Calculated properties

Se (P3121) by DFT (LDA) => bulk elastic modulus 40 GPa [experiment: Se (phase not stated): bulk modulus = 9.1 GPa (298 K, isothermal)]